Relaxed structures from a DFT study of randomly placed Ar atoms on Co sites in CoSi2 (Fm-3m); 5.8 per 100 lattice sites, or 17% of the Co sites

They can include metastable forms, forms that only their symmetry keeps from distorting, and reference structures, such as a clean host or a free molecule. Many lattices were held, and may come from another functional. Learned potentials proposed many of the starting structures, and made any amorphous part.

A periodic cell (12 Ar, 57 Co and 138 Si atoms), relaxed in PBEsol with the lattice free:
207
Lattice="5.0848 -8.5746 8.248 -10.9046 -8.8495 -2.5348 7.938 -8.274 -10.9057" pbc="T T T"
Co 2.258 -13.928 -10.963
Ar 5.716 -10.496 -11.013
Ar -4.108 -15.762 -10.263
Co -0.529 -17.375 -10.216
Si 0.516 -15.247 -9.96
Si 1.302 -12.18 -9.785
Si 3.836 -12.593 -9.594
Si -1.349 -12.053 -9.615
Si 0.479 -19.213 -9.417
Si 6.272 -12.818 -9.36
Si -2.101 -18.972 -9.277
Si 2.989 -14.833 -9.023
Si 3.682 -9.308 -9.011
Si 5.993 -9.558 -8.746
Si -1.935 -16.631 -8.53
Co 0.067 -13.481 -8.487
Si -1.937 -14.309 -8.415
Ar -5.369 -14.243 -8.439
Co 2.596 -11.165 -8.203
Co 7.448 -11.217 -8.212
Co -0.823 -20.483 -8.062
Co 4.945 -14.258 -8.109
Si 0.296 -17.011 -8.027
Co -2.781 -10.819 -8.024
Si 1.304 -15.044 -7.278
Si -3.347 -12.812 -7.238
Si 3.719 -7.565 -7.237
Si -1.097 -12.053 -7.106
Si 8.802 -12.897 -6.85
Si 3.152 -21.201 -6.835
Si 0.428 -19.007 -6.825
Si 1.276 -12.49 -6.827
Si 1.299 -9.741 -6.841
Si 0.664 -21.576 -6.705
Si -2.079 -19.196 -6.65
Si 6.275 -15.626 -6.69
Si 3.707 -12.857 -6.733
Si 6.292 -12.908 -6.748
Si -1.43 -9.614 -6.696
Si 3.687 -15.425 -6.589
Si 3.774 -10.257 -6.52
Si 6.245 -10.347 -6.483
Si 3.656 -18.607 -6.373
Si -4.282 -10.107 -6.355
Si -7.121 -12.863 -6.032
Ar -3.605 -16.259 -5.775
Si -4.878 -13.261 -5.592
Co 0.056 -10.991 -5.494
Co 1.882 -19.88 -5.389
Co 4.849 -16.903 -5.366
Ar -1.338 -14.334 -5.392
Co 7.589 -14.253 -5.375
Co 2.273 -14.159 -5.352
Co 4.978 -11.734 -5.273
Co 2.749 -8.618 -5.304
Si 5.052 -8.137 -5.304
Co 7.294 -9 -5.166
Co -2.952 -8.61 -5.157
Ar -0.633 -16.946 -4.99
Co -5.713 -11.315 -4.894
Si 3.806 -20.549 -4.396
Si 1.311 -12.425 -4.323
Si 0.605 -21.241 -4.157
Si 8.838 -17.964 -4.249
Si 11.785 -15.295 -4.246
Si -1.263 -9.626 -4.156
Si 6.304 -20.849 -4.121
Si 9.035 -15.47 -4.078
Si -1.456 -7.073 -4.116
Si 3.644 -6.621 -4.086
Si 6.345 -18.158 -4.015
Si 6.273 -15.58 -3.98
Si 8.903 -12.894 -4.003
Ar -2.671 -12.173 -4.005
Si 1.307 -9.759 -4.021
Si -4.314 -7.216 -4.036
Si 1.287 -7.082 -3.961
Si 3.573 -18.113 -3.915
Si 3.583 -15.547 -3.891
Si 3.69 -12.958 -3.883
Si 6.328 -12.963 -3.927
Si 3.768 -10.247 -3.916
Si 1.214 -4.242 -3.853
Si 6.153 -10.35 -3.805
Si -4.474 -14.471 -3.651
Si -4.551 -9.732 -3.715
Si 1.078 -18.738 -3.626
Si -7.071 -13.115 -3.556
Si -7.119 -10.248 -3.572
Si -2.185 -19.018 -3.483
Si 1.173 -15.056 -3.462
Ar 2.909 -22.9 -3.256
Si -2.41 -15.499 -2.974
Co 4.986 -19.475 -2.783
Co -2.911 -5.827 -2.783
Co -0.043 -8.342 -2.698
Co 2.12 -17.038 -2.567
Co 7.736 -16.863 -2.634
Co 10.477 -14.191 -2.64
Si -0.249 -12.319 -2.631
Co -0.436 -20.056 -2.497
Co 4.985 -14.283 -2.503
Co 2.45 -11.466 -2.477
Co -6.1 -8.402 -2.532
Co 7.616 -11.46 -2.434
Co 2.477 -5.619 -2.41
Co -6.028 -14.804 -2.257
Co -3.207 -17.473 -2.214
Co -8.389 -11.787 -2.196
Co -0.721 -14.458 -1.985
Si 11.641 -16.117 -1.944
Si -1.067 -10.238 -1.89
Si 1.544 -13.601 -1.7
Si -4.663 -6.797 -1.685
Si -1.283 -6.866 -1.617
Si -7.122 -6.487 -1.594
Si -4.638 -10.915 -1.49
Si 1.282 -9.729 -1.51
Si -8.568 -8.283 -1.451
Si -1.492 -4.454 -1.504
Si 8.966 -15.383 -1.44
Si 6.498 -13.097 -1.382
Si 1.397 -20.815 -1.349
Si 6.313 -18.236 -1.295
Si 9.101 -12.792 -1.275
Si 6.239 -9.815 -1.285
Si -4.079 -4.332 -1.337
Si 3.652 -18.155 -1.208
Si 3.593 -15.654 -1.249
Si 6.363 -15.597 -1.196
Si 1.173 -7.069 -1.189
Si 1.34 -1.715 -1.185
Si 0.804 -18.375 -1.11
Si -7.374 -13.486 -1.053
Si 3.667 -7.141 -1.137
Si 1.148 -4.297 -1.108
Si -4.678 -13.479 -1.007
Si 3.745 -12.902 -1.009
Si -9.874 -10.424 -1.016
Si -7.075 -10.175 -0.996
Si 3.82 -10.216 -0.969
Si -1.737 -18.733 -0.882
Si -4.667 -16.061 -0.905
Si 0.735 -15.916 -0.935
Si -2.274 -13.372 -0.813
Si -1.968 -16.009 -0.696
Si -2.581 -11.064 -0.338
Ar -3.126 -8.374 -0.222
Co -6.092 -11.968 0.008
Co 5.041 -16.926 0.142
Co 2.357 -8.662 0.114
Co -0.361 -5.732 0.079
Co 7.875 -14.165 0.151
Ar 0.202 -11.831 0.222
Co 2.236 -14.572 0.26
Co -0.569 -17.341 0.48
Co -3.484 -14.736 0.614
Ar 5.884 -11.759 0.982
Si 8.858 -12.296 1.189
Si 0.983 -7.239 1.375
Si 6.375 -15.702 1.456
Si -7.347 -13.419 1.463
Si 3.6 -13.132 1.494
Si 3.647 -9.985 1.537
Si 0.988 -4.358 1.469
Si 0.883 -15.939 1.613
Si 3.664 -15.713 1.599
Si -4.636 -12.883 1.588
Si 3.628 -7.345 1.557
Si -1.453 -7.054 1.631
Si 1.201 -9.819 1.666
Ar -4.874 -9.362 1.707
Si -4.647 -16.215 1.815
Si -1.946 -16.013 1.817
Si -2.137 -13.332 1.777
Si -1.867 -18.655 1.946
Si 1.237 -13.381 1.867
Si -1.874 -10.347 1.856
Si 6.703 -9.656 1.986
Si 7.522 -13.773 2.492
Co -0.455 -8.779 2.718
Co -5.858 -14.506 2.782
Co -0.432 -14.412 2.842
Co 2.386 -11.553 2.779
Co 2.183 -5.945 2.754
Co 5.124 -14.329 2.891
Co 4.992 -8.74 2.977
Co 7.941 -11.334 3.101
Co -3.038 -11.701 3.199
Co -3.334 -17.367 3.342
Si 3.655 -10.2 4.144
Si 1.088 -10.013 4.147
Si 0.959 -7.324 4.129
Si 3.657 -7.144 4.092
Si -1.895 -15.561 4.208
Si 3.727 -12.911 4.177
Si 1.06 -12.813 4.236
Si -1.346 -12.732 4.178
Si -4.396 -15.459 4.321
Si -1.687 -10.071 4.309
Si 6.404 -10.06 4.427
Co -3.008 -13.701 5.196
Co -5.328 -17.228 5.384
Co 2.449 -8.562 5.453
Co 4.978 -11.474 5.641
Co -0.131 -11.326 5.581
Si 4.218 -9.475 6.452

A periodic cell (12 Ar, 57 Co and 138 Si atoms), relaxed in PBEsol with the lattice free:
207
Lattice="5.087 -8.5852 8.2404 -10.9062 -8.8668 -2.541 7.8857 -8.2539 -10.8296" pbc="T T T"
Ar 5.624 -10.507 -10.972
Co 2.061 -13.953 -10.798
Ar -4.038 -15.924 -10.244
Co -0.62 -17.394 -10.135
Si 0.364 -15.327 -9.952
Si 1.276 -12.081 -9.717
Si -1.368 -12.052 -9.605
Si 3.779 -12.573 -9.539
Si 0.418 -19.221 -9.371
Si 6.241 -12.795 -9.287
Si -2.165 -18.987 -9.202
Si 2.894 -14.797 -8.915
Si 3.63 -9.26 -8.945
Si 5.92 -9.582 -8.695
Ar -5.356 -14.286 -8.52
Co 0.115 -13.517 -8.526
Si -1.974 -16.658 -8.395
Si -1.882 -14.347 -8.371
Co 4.876 -14.199 -8.057
Co 7.391 -11.193 -8.146
Co 2.578 -11.124 -8.144
Co -0.861 -20.497 -8.021
Si 0.264 -17.027 -7.964
Co -2.761 -10.834 -8.017
Si -3.343 -12.845 -7.271
Si 1.241 -15.059 -7.178
Si 3.685 -7.551 -7.202
Si -1.103 -12.076 -7.113
Si 3.143 -21.213 -6.798
Si 0.385 -19.027 -6.777
Si 8.759 -12.886 -6.79
Si 1.254 -12.489 -6.801
Si 1.265 -9.725 -6.794
Si 0.662 -21.584 -6.711
Si 6.239 -12.89 -6.672
Si -1.469 -9.62 -6.658
Si 1.258 -7.121 -6.74
Si -2.103 -19.209 -6.588
Si 6.221 -15.589 -6.626
Si 3.659 -12.836 -6.645
Si 3.64 -15.4 -6.532
Si 6.184 -10.342 -6.409
Si 3.74 -10.249 -6.442
Si -4.27 -10.081 -6.385
Si 3.626 -18.581 -6.319
Si -7.115 -12.881 -6.041
Ar -3.644 -16.297 -5.722
Si -4.873 -13.264 -5.62
Co 0.021 -11.009 -5.488
Co 1.87 -19.881 -5.368
Ar -1.38 -14.335 -5.354
Co 4.81 -16.867 -5.31
Co 2.215 -14.162 -5.279
Co 7.545 -14.233 -5.323
Si 5.018 -8.132 -5.294
Co 4.925 -11.733 -5.181
Co 2.713 -8.612 -5.246
Co 7.246 -9.01 -5.085
Co -2.959 -8.589 -5.118
Ar -0.6 -16.937 -4.933
Co -5.706 -11.313 -4.904
Si 3.798 -20.539 -4.39
Si 1.243 -12.425 -4.276
Si 0.565 -21.22 -4.163
Si 8.804 -17.927 -4.183
Si 11.8 -15.26 -4.224
Si 6.251 -20.873 -4.069
Si -1.295 -9.648 -4.128
Si -1.5 -7.072 -4.055
Si 3.624 -6.613 -4.085
Si 6.314 -18.124 -3.957
Si 8.997 -15.439 -4.028
Si 8.866 -12.878 -3.962
Si 1.257 -9.772 -3.998
Si -4.299 -7.203 -3.952
Si 3.548 -18.094 -3.867
Si 6.232 -15.558 -3.917
Si 6.284 -12.959 -3.865
Ar -2.727 -12.207 -3.904
Si 1.265 -7.09 -3.923
Si 3.541 -15.533 -3.824
Si 3.631 -12.959 -3.812
Si 3.717 -10.239 -3.845
Si -4.54 -9.73 -3.751
Si 1.209 -4.261 -3.829
Si -4.48 -14.5 -3.684
Si 6.105 -10.359 -3.737
Si 1.072 -18.749 -3.583
Si -7.054 -13.104 -3.568
Si -7.108 -10.205 -3.588
Si -2.196 -19.023 -3.473
Si 1.128 -15.053 -3.378
Ar 2.815 -22.868 -3.256
Si -2.434 -15.52 -2.937
Co 4.965 -19.458 -2.768
Co -0.079 -8.353 -2.67
Co -2.936 -5.782 -2.654
Co 7.704 -16.829 -2.579
Co 10.462 -14.149 -2.646
Si -0.284 -12.325 -2.558
Co -0.454 -20.058 -2.484
Co 2.093 -17.038 -2.514
Co 4.944 -14.268 -2.431
Co 2.379 -11.476 -2.425
Co 7.58 -11.461 -2.384
Co -6.014 -8.458 -2.431
Co 2.489 -5.621 -2.393
Co -6.021 -14.815 -2.274
Co -3.227 -17.492 -2.195
Co -8.374 -11.789 -2.194
Si 11.549 -16.132 -1.941
Co -0.782 -14.462 -1.911
Si -1.126 -10.244 -1.862
Si 1.485 -13.6 -1.615
Si -1.283 -6.875 -1.573
Si -4.69 -6.79 -1.582
Si -7.149 -6.534 -1.605
Si -4.728 -10.749 -1.499
Si 1.227 -9.741 -1.474
Si -1.42 -4.469 -1.482
Si 8.971 -15.356 -1.416
Si -8.646 -8.28 -1.403
Si 1.377 -20.794 -1.343
Si 6.281 -18.198 -1.256
Si 6.486 -13.097 -1.337
Si 3.638 -18.154 -1.182
Si 3.554 -15.652 -1.185
Si 9.081 -12.78 -1.249
Si 6.213 -9.836 -1.224
Si 1.178 -7.077 -1.188
Si -4.154 -4.338 -1.25
Si 1.35 -1.716 -1.178
Si 6.333 -15.579 -1.133
Si -7.37 -13.505 -1.079
Si 3.666 -7.158 -1.131
Si 1.175 -4.291 -1.096
Si 0.786 -18.377 -1.047
Si -4.706 -13.494 -0.989
Si 3.688 -12.912 -0.963
Si -9.881 -10.453 -1.023
Si -7.114 -10.161 -0.994
Si 3.787 -10.235 -0.951
Si -1.752 -18.744 -0.866
Si -4.692 -16.081 -0.893
Si 0.69 -15.925 -0.892
Si -2.33 -13.379 -0.721
Si -2.036 -16.008 -0.646
Si -2.682 -11.048 -0.338
Ar -3.104 -8.326 -0.15
Co -6.113 -11.962 -0.037
Co 2.337 -8.672 0.118
Co -0.331 -5.734 0.097
Co 5.006 -16.924 0.185
Co 7.863 -14.159 0.174
Co 2.175 -14.587 0.317
Ar 0.11 -11.814 0.297
Co -0.619 -17.335 0.501
Co -3.598 -14.749 0.703
Ar 5.816 -11.802 1.036
Si 8.839 -12.29 1.201
Si -7.329 -13.443 1.427
Si 0.987 -7.247 1.38
Si 3.548 -13.164 1.539
Si 3.61 -10.015 1.537
Si 3.629 -7.36 1.527
Si 1.002 -4.35 1.473
Si 3.618 -15.734 1.644
Si -4.639 -12.812 1.556
Si 0.841 -15.966 1.661
Si 1.188 -9.818 1.681
Ar -4.894 -9.357 1.704
Si -1.443 -7.039 1.651
Si -4.681 -16.334 1.786
Si -1.992 -16.036 1.847
Si -2.169 -13.407 1.832
Si -1.882 -18.695 1.937
Si 1.172 -13.404 1.914
Si -1.893 -10.321 1.86
Si 6.687 -9.685 1.977
Si 7.512 -13.776 2.499
Co -5.773 -14.527 2.678
Co -0.457 -8.769 2.732
Co 2.201 -5.95 2.737
Co 2.359 -11.57 2.804
Co -0.471 -14.46 2.917
Co 5.081 -14.351 2.936
Co 4.96 -8.779 2.936
Co 7.932 -11.356 3.1
Co -3.008 -11.704 3.192
Co -3.386 -17.442 3.298
Si 3.658 -10.221 4.147
Si 0.976 -7.325 4.122
Si 3.661 -7.158 4.056
Si -1.886 -15.741 4.241
Si 3.714 -12.915 4.199
Si -1.319 -12.702 4.193
Si 1.091 -10.016 4.16
Si -4.37 -15.503 4.268
Si 1.074 -12.828 4.28
Si -1.67 -10.071 4.312
Si 6.384 -10.112 4.409
Co -2.965 -13.759 5.143
Co -5.33 -17.246 5.352
Co 2.472 -8.554 5.445
Co -0.115 -11.329 5.607
Co 4.979 -11.498 5.653
Si 4.226 -9.484 6.447

A periodic cell (12 Ar, 57 Co and 138 Si atoms), relaxed in PBEsol with the lattice free:
207
Lattice="8.1713 8.052 -5.7145 -10.9242 8.1538 -2.747 -0.1338 8.1307 14.2025" pbc="T T T"
Si -1.475 14.942 -6.958
Si -4.126 14.788 -6.885
Co -0.085 10.728 -5.599
Co -2.752 13.523 -5.593
Si 4.163 6.646 -4.279
Si -4.124 9.435 -4.256
Si -1.48 9.375 -4.271
Si 1.416 9.462 -4.277
Si 1.15 12.119 -4.294
Si -4.181 12.194 -4.287
Si -1.429 12.214 -4.264
Si -6.826 12.162 -4.221
Si -4.116 14.851 -4.192
Si -1.422 14.871 -4.198
Si 1.166 14.933 -4.152
Si 3.962 9.224 -4.009
Si -6.718 9.675 -4.017
Si 3.443 12.814 -3.743
Si 6.247 10.131 -3.314
Co 2.816 5.316 -2.951
Co -2.845 10.871 -3.02
Co 5.505 7.995 -2.89
Co 0.114 8.057 -2.936
Co -5.506 13.499 -2.895
Co 2.822 10.793 -2.775
Co -0.102 13.511 -2.817
Co -2.765 16.186 -2.83
Co -5.479 8.227 -2.72
Co -8.189 10.79 -2.729
Si 5.036 11.787 -2.24
Si -0.709 10.096 -2.147
Si 1.866 12.835 -1.966
Si -1.044 4.016 -1.776
Si -1 6.479 -1.711
Si 1.672 9.186 -1.732
Si -4.424 9.843 -1.748
Si -1.635 12.277 -1.688
Si 1.541 3.91 -1.587
Si 1.491 6.575 -1.58
Si 4.163 6.618 -1.587
Si -4.179 12.265 -1.615
Si 4.183 9.226 -1.489
Si -4.141 14.821 -1.478
Si -1.537 14.833 -1.501
Si -1.519 17.687 -1.527
Si -6.785 12.152 -1.39
Si 1.04 15.049 -1.409
Si -4.021 17.447 -1.38
Si -4.408 6.807 -1.274
Si 6.851 9.351 -1.266
Si -7.047 6.903 -1.219
Si -6.849 9.502 -1.222
Si -9.378 9.563 -1.225
Ar -2.394 8.639 -0.733
Si 3.327 11.666 -0.562
Co 2.843 7.88 -0.225
Co -0.426 16.321 -0.175
Co 0.184 5.104 -0.136
Co -2.87 13.45 -0.117
Ar -3.257 3.332 0.035
Co 5.322 10.59 0.003
Co -8.143 13.54 0.035
Co 2.742 13.886 0.043
Co -5.422 16.092 0.014
Ar -0.97 1.308 0.086
Co -5.769 5.577 0.15
Co -5.293 10.874 0.063
Co -2.826 18.876 0.082
Co -8.259 8.216 0.155
Ar 0.344 11.91 0.361
Ar 0.095 9.076 0.526
Si -2.861 11.25 0.457
Si -1.639 6.186 0.582
Si 1.586 6.484 1.051
Si 4.437 8.87 1.051
Si -1.657 14.98 1.106
Si 1.066 15.125 1.076
Si 2.67 10.267 1.193
Si -9.261 12.046 1.231
Si -6.641 14.658 1.234
Si 0.933 17.516 1.244
Si 4.129 6.539 1.283
Si -4.345 7.095 1.301
Si 1.506 3.973 1.377
Si -4.157 14.751 1.42
Si -1.605 17.519 1.421
Si -6.969 9.567 1.525
Si -6.796 12.169 1.469
Si -4.161 17.467 1.453
Si -9.571 9.505 1.59
Si 3.956 12.54 1.621
Si -1.484 20.14 1.561
Si -4.048 20.252 1.625
Si -4.453 9.539 1.751
Si -0.934 4.347 1.895
Si -4.326 12.239 1.945
Si 3.979 14.946 1.904
Si -2.091 9.495 1.952
Si 6.059 11.474 2.104
Co -2.731 5.756 2.433
Ar -0.941 12.629 2.607
Si 1.945 13.71 2.735
Co 0.223 2.652 2.822
Si -1.261 7.414 2.851
Co -8.237 10.991 2.926
Co -2.811 15.908 2.934
Co -5.765 8.243 2.988
Co -5.687 13.596 3.027
Co -0.215 18.763 2.973
Co -5.38 18.931 3.032
Co -2.715 21.677 2.98
Co 2.526 11.428 3.083
Co 5.535 13.499 3.066
Si 1.101 7.277 3.201
Si 4.489 10.097 3.245
Co -3.169 10.773 3.387
Si 0.997 9.812 3.535
Ar 2.409 16.691 3.513
Si -4.463 6.546 3.826
Si -1.158 16.974 3.884
Si -4.454 17.108 3.928
Si -4.312 20.533 4.144
Si -1.187 20.564 4.123
Si -1.315 9.578 4.191
Si -7.038 9.581 4.362
Si -4.434 9.352 4.497
Si -6.925 12.122 4.497
Si 4.184 14.625 4.534
Si -6.995 14.714 4.51
Si -4.221 14.715 4.476
Si 6.802 14.875 4.485
Si -9.492 12.149 4.615
Si -4.423 12.174 4.613
Si 4.08 12.183 4.587
Si -6.619 17.857 4.641
Si -1.617 14.73 4.682
Si 1.28 12.059 4.807
Si 0.875 14.452 4.754
Si -1.877 11.832 4.937
Si 0.733 17.934 4.899
Ar -0.671 4.489 5.262
Ar 2.921 8.566 5.309
Ar -1.954 6.903 5.52
Ar -2.797 18.608 5.508
Co -5.596 16.186 5.782
Co 5.319 16.173 5.778
Co -0.174 10.717 5.874
Co -0.204 16.178 5.883
Co 2.477 18.883 5.873
Co -0.293 21.615 5.89
Co -5.574 10.653 5.968
Co -2.933 13.433 5.957
Co 2.68 13.521 5.951
Co -8.139 13.321 6.082
Si -6.527 14.477 6.911
Si 3.691 17.304 6.947
Si -3.838 9.307 7.012
Si -9.643 14.746 7.109
Si 6.703 14.834 7.096
Si -6.958 17.659 7.104
Si 4.066 12.19 7.172
Si 1.457 6.468 7.32
Si -1.422 9.432 7.286
Si -4.18 11.976 7.317
Si -1.444 12.116 7.35
Si 1.279 12.192 7.277
Si -4.155 14.765 7.299
Si -1.517 14.771 7.271
Si 4.028 14.818 7.277
Si 1.303 14.883 7.272
Si 1.214 17.52 7.328
Si 1.09 20.267 7.274
Si 1.165 9.664 7.357
Si -6.845 11.961 7.378
Si -4.493 17.32 7.43
Si -4.337 20.394 7.372
Si -1.44 20.408 7.396
Si -1.323 17.32 7.454
Si -0.985 6.373 7.804
Co 2.731 10.833 8.445
Co 0.126 8.074 8.519
Co 5.489 13.463 8.534
Co -2.917 16.22 8.549
Co -5.426 13.36 8.644
Co -0.07 13.527 8.566
Co 2.699 16.236 8.607
Co -5.636 18.888 8.551
Co -2.745 10.74 8.727
Ar -7.57 15.366 9.014
Si -1.185 9.389 9.774
Si 1.553 9.313 9.937
Si -6.87 12.095 9.924
Si 4.01 12.148 9.893
Si -4.01 12.199 9.939
Si -1.317 12.183 9.939
Si 1.369 12.152 9.863
Si 1.322 14.823 9.926
Si -1.439 14.883 9.896
Si -9.413 17.554 9.87
Si -4.104 14.919 9.987
Si -3.849 9.824 10.427
Si -10.058 15.182 10.47
Si -6.209 14.175 10.933
Co 0.202 10.671 11.166
Co -2.733 13.556 11.307
Si -1.682 9.901 12.034
Si -4.788 12.76 12.242

A periodic cell (12 Ar, 57 Co and 138 Si atoms), relaxed in PBEsol with the lattice free:
207
Lattice="8.1818 8.0456 -5.7165 -10.9434 8.15 -2.7516 -0.1333 8.1197 14.202" pbc="T T T"
Si -1.48 14.944 -6.969
Si -4.136 14.788 -6.893
Co -0.09 10.722 -5.595
Co -2.761 13.508 -5.612
Si 4.163 6.639 -4.282
Si -1.482 9.356 -4.263
Si 1.418 9.451 -4.285
Si 1.142 12.113 -4.29
Si -4.182 12.18 -4.285
Si -1.44 12.212 -4.262
Si -4.118 9.423 -4.248
Si -6.836 12.152 -4.232
Si -4.126 14.843 -4.206
Si -1.431 14.864 -4.203
Si 1.16 14.917 -4.153
Si 3.952 9.211 -4.005
Si -6.693 9.669 -4.004
Si 3.443 12.8 -3.751
Si 6.271 10.138 -3.288
Co 2.82 5.304 -2.951
Co 0.121 8.028 -2.958
Co -2.848 10.867 -3.014
Co 5.506 8.002 -2.9
Co -5.513 13.488 -2.908
Co 2.827 10.785 -2.776
Co -0.113 13.506 -2.815
Co -2.775 16.179 -2.838
Co -5.465 8.213 -2.707
Co -8.192 10.755 -2.749
Si -0.642 10.133 -2.187
Si 5.04 11.794 -2.245
Si 1.858 12.83 -1.969
Si -1.047 3.979 -1.784
Si -0.99 6.449 -1.746
Si 1.671 9.167 -1.746
Si -4.422 9.834 -1.735
Si -1.652 12.277 -1.683
Si 1.54 3.9 -1.579
Si 1.496 6.566 -1.587
Si 4.172 6.611 -1.596
Si -4.191 12.26 -1.616
Si 4.181 9.225 -1.492
Si -4.153 14.812 -1.485
Si -1.55 14.83 -1.501
Si -1.529 17.686 -1.538
Si -6.794 12.135 -1.407
Si 1.026 15.047 -1.411
Si -4.032 17.441 -1.38
Si 6.857 9.34 -1.25
Si -4.399 6.811 -1.231
Si -7.053 6.898 -1.207
Si -6.852 9.489 -1.22
Si -9.385 9.561 -1.218
Ar -2.352 8.647 -0.767
Si 3.329 11.667 -0.567
Co 2.851 7.867 -0.237
Co -0.44 16.324 -0.181
Co 0.16 5.117 -0.148
Co -2.887 13.449 -0.111
Ar -3.23 3.274 0.048
Co 5.327 10.587 -0.006
Co -8.141 13.523 0.009
Co 2.722 13.88 0.039
Co -5.436 16.085 0.005
Ar -0.952 1.31 0.117
Co -5.299 10.867 0.06
Co -2.839 18.873 0.079
Co -5.778 5.563 0.153
Co -8.271 8.212 0.16
Ar 0.335 11.893 0.361
Si -1.747 6.116 0.504
Ar 0.109 9.057 0.515
Si -2.864 11.242 0.461
Si 1.592 6.471 1.04
Si 4.444 8.862 1.04
Si -1.667 14.979 1.105
Si 1.038 15.114 1.075
Si 2.677 10.263 1.188
Si -9.267 12.045 1.216
Si -6.653 14.645 1.223
Si 0.917 17.51 1.24
Si 1.515 3.967 1.338
Si 4.139 6.531 1.271
Si -4.357 7.097 1.298
Si -4.171 14.75 1.423
Si -4.18 17.465 1.449
Si -1.619 17.517 1.423
Si -6.984 9.566 1.525
Si -6.805 12.162 1.46
Si -9.591 9.51 1.579
Si 3.949 12.542 1.619
Si -1.496 20.14 1.558
Si -4.062 20.249 1.618
Si -4.462 9.525 1.74
Si -0.908 4.405 1.922
Si -2.093 9.474 1.937
Si -4.336 12.233 1.94
Si 3.967 14.939 1.927
Si 6.063 11.471 2.098
Co -2.744 5.765 2.418
Ar -0.944 12.626 2.608
Si 1.936 13.701 2.732
Co 0.233 2.678 2.808
Si -1.257 7.398 2.853
Co -8.253 10.993 2.923
Co -2.82 15.908 2.933
Co -5.783 8.243 2.983
Co -5.703 13.585 3.025
Co -0.229 18.762 2.975
Co -5.39 18.925 3.032
Co -2.726 21.676 2.975
Co 2.527 11.42 3.076
Co 5.534 13.491 3.066
Si 1.106 7.26 3.185
Si 4.488 10.089 3.227
Co -3.173 10.75 3.373
Si 0.998 9.801 3.518
Ar 2.392 16.682 3.509
Si -4.496 6.537 3.815
Si -1.177 16.979 3.894
Si -4.449 17.112 3.933
Si -4.327 20.525 4.135
Si -1.195 20.565 4.118
Si -1.312 9.548 4.183
Si -7.057 9.58 4.357
Si -4.455 9.352 4.492
Si -6.94 12.12 4.501
Si 4.184 14.615 4.539
Si -7.01 14.709 4.506
Si -4.23 14.703 4.463
Si 6.81 14.865 4.477
Si -9.504 12.152 4.619
Si -4.433 12.154 4.604
Si 4.082 12.17 4.585
Si -6.628 17.835 4.631
Si -1.624 14.724 4.678
Si 1.279 12.045 4.802
Si 0.864 14.437 4.755
Si -1.889 11.807 4.924
Si 0.725 17.927 4.901
Ar -0.646 4.503 5.279
Ar 2.91 8.558 5.309
Ar -2.048 6.857 5.508
Ar -2.806 18.627 5.54
Co -5.593 16.172 5.779
Co 5.325 16.16 5.788
Co -0.182 10.704 5.861
Co -2.939 13.415 5.942
Co 2.677 13.504 5.949
Co -0.213 16.172 5.885
Co 2.487 18.867 5.866
Co -0.286 21.601 5.887
Co -5.596 10.646 5.965
Co -8.152 13.32 6.094
Si -6.53 14.47 6.904
Si 3.683 17.282 6.936
Si -3.861 9.297 7.007
Si -9.651 14.774 7.118
Si 6.716 14.826 7.103
Si -6.957 17.64 7.093
Si 4.066 12.174 7.172
Si 1.461 6.462 7.341
Si -1.438 9.409 7.255
Si 1.158 9.659 7.348
Si -4.192 11.964 7.309
Si -1.454 12.097 7.335
Si 1.281 12.171 7.272
Si -4.158 14.738 7.299
Si -1.522 14.749 7.264
Si 4.028 14.799 7.275
Si 1.296 14.867 7.267
Si 1.212 17.505 7.324
Si 1.099 20.243 7.272
Si -6.86 11.954 7.378
Si -4.493 17.291 7.433
Si -4.373 20.391 7.379
Si -1.416 20.407 7.407
Si -1.327 17.299 7.464
Si -1.015 6.388 7.792
Co 2.734 10.806 8.444
Co 0.113 8.07 8.493
Co 5.49 13.451 8.534
Co -5.636 18.863 8.548
Co -5.435 13.339 8.645
Co -0.076 13.499 8.557
Co -2.92 16.192 8.555
Co 2.698 16.216 8.599
Co -2.761 10.718 8.707
Ar -7.535 15.364 9.029
Si -1.186 9.396 9.749
Si 1.572 9.262 9.94
Si -6.888 12.091 9.923
Si -1.324 12.147 9.927
Si 1.371 12.134 9.856
Si 4.011 12.124 9.892
Si -4.043 12.157 9.948
Si -1.442 14.848 9.889
Si 1.324 14.792 9.914
Si -9.431 17.526 9.855
Si -4.101 14.882 9.995
Si -3.841 9.788 10.41
Si -10.062 15.16 10.45
Si -6.199 14.145 10.961
Co 0.22 10.641 11.155
Co -2.728 13.501 11.295
Si -1.61 9.822 12.047
Si -4.78 12.743 12.271
